First-principles data

[PBEsol] tetragonal Sc2La2Ge2N (space group I4/mmm) (remark: doubtful: the average over energy may be far from the value at the Fermi level itself, and can even change the other way): electronic density of states near the Fermi level (within about 0.4 eV) = 0.641 states/eV per atom
[AM05] cubic TaZrBa2O6 (space group Fm-3m): electronic density of states near the Fermi level (within about 0.4 eV) = 0.190 states/eV per atom
[MS2] cubic Laves phase Ir2Sc, Hf_Sc center, substitution level 1/8 (remark: doubtful: the average over energy may be far from the value at the Fermi level itself, and can even change the other way): electronic density of states near the Fermi level (within about 0.4 eV) = 0.783 states/eV per atom
[SOGGA11] triclinic Sc6P2S3O (space group P-1), Se_P center, substitution level 1/6: electronic density of states near the Fermi level (within about 0.4 eV) = 0.432 states/eV per atom
[PBEsol] cubic In15CrNi16 (space group Fm-3m): electronic density of states near the Fermi level (within about 0.4 eV) = 0.529 states/eV per atom, degree of spin polarisation around EF = 0.87 %, maximum local spin moment = 3.106 μB
[GAM] HfTa2Nb5N8 (space group P1), neutral N vacancy (site 1 of 8), 32-atom cell: electronic density of states near the Fermi level (within about 0.4 eV) = 0.286 states/eV per atom
[r²SCAN] orthorhombic Ni4Sc3Ge4 (space group Immm), v_Sc^{0} center (6-fold site), 33-site supercell (remark: doubtful: the average over energy may be far from the value at the Fermi level itself, and can even change the other way): electronic density of states near the Fermi level (within about 0.4 eV) = 0.510 states/eV per atom
[PBEsol] tetragonal ordered Ba0.5Ca0.5RhGe (space group P4mm), Ge_Rh^{0} center, 24-site supercell: electronic density of states near the Fermi level (within about 0.4 eV) = 0.600 states/eV per atom
[HSE06] rhombohedral YLaAsSb (space group R3m), Y_La^{0} center, 28-site supercell: electronic density of states near the Fermi level (within about 0.4 eV) = 0.090 states/eV per atom
[r²SCAN] Zr2BiO2 (space group I4/mmm), neutral Bi vacancy, 25-atom cell: electronic density of states near the Fermi level (within about 0.4 eV) = 0.386 states/eV per atom
[HSE06] orthorhombic Ga3Ba2Si (space group Fmmm), Cu_Si center, substitution level 1/4: electronic density of states near the Fermi level (within about 0.4 eV) = 0.405 states/eV per atom
[SOGGA11] triclinic Pt3Ta2S2Se8 (space group P-1), Bi_Ta center, substitution level 1/4: electronic density of states near the Fermi level (within about 0.4 eV) = 0.215 states/eV per atom